Within r2SCAN+rVV10, the YB₄(110) [P4/mbm]/CaF₂(111) [Fm3̄m] interface (remark: this method failed a lab check: work of separation) is found to have a work of separation W_sep of 0.852 J/m^2.